mBEEF gives IrPtCo6Si4 (space group Pm) (+1% biaxial strain in the (001) plane) a density of states within about 0.4 eV of the Fermi energy of 0.526 states/eV per atom, a DOS spin polarization near E_F of -15.50 % and a maximum local spin moment of 1.240 μB.
r2SCAN+D3(BJ) gives AsOF (space group Cc, No. 9) a V/N of 16 Å³/atom.
MACE-MPA-0+D3(BJ) (machine-learned potential) predicts that BaAl2GeO6 (space group R-3) has an elastic constant C44 of 17.28 GPa and a Hill-averaged Poisson ratio of 0.325.
MACE-MPA-0 (machine-learned potential) gives Ca2GeS4 (space group P2_1/m, No. 11) a V/N of 23 Å³/atom.
r2SCAN meta-GGA gives InGa2AlAs4 (space group I-4, No. 82) a calculated energy band gap of 1.1 eV.
DFT (PBEsol) gives InGaMgO4 (space group R3m, No. 160) a V/N of 12 Å³/atom.
SevenNet-0+D3(BJ) (machine-learned potential) predicts that C6H6Al2F2O4 (space group P-1, No. 2) has an E_form of -1.0 eV/atom.
AM05 gives Ru4CuAl5 (space group P4/mmm, No. 123) (+3% uniaxial strain along [100]) a density of states within about 0.2 eV of the Fermi energy of 0.598 states/eV per atom.
DFT-LDA predicts that Ni3AgIn4 (space group Im-3m, No. 229) (+2.25% shear strain between [001] and [110]) has a calculated energy band gap of 0.0 eV.
DFT-LDA gives CaRh3Ga2 (space group P6/mmm) a density of states within about 0.2 eV of the Fermi energy of 0.511 states/eV per atom.
HSE06 hybrid DFT gives Ba2ScNbO6 (space group Amm2) (-3% biaxial strain in the (010) plane) a calculated min. direct gap of 2.367 eV.
r2SCAN meta-GGA predicts that Mg2CrN3 (space group C2/c) has a net magnetization of 0.2 Bohr magnetons per atom.
HSE06 hybrid DFT predicts that Cs2InCl5 (space group P4/mmm, No. 123) has a volumetric mass density of 3.109 g/cm3, an average distance from each atom to its closest neighbor of 2.815 Å, a lattice constant a of 7.564 Å, a unit-cell parameter c of 5.208 Å and an average Cl-site bond length (first coordination sphere) of 2.527 Å.
DFT (PBEsol) predicts that RbMnS2 (space group I-4m2, No. 119) (remark: not the ground state) has a K_0 of 37 GPa.
HSE06 hybrid DFT gives Cs2LiVI6 (space group P-3m1) (+2% uniaxial strain along [0001]) a net magnetization of 0.2 Bohr magnetons per atom.
DFT (PBEsol) predicts that Pd3Se2 (space group R32, No. 155) has a V/N of 18 Å³/atom.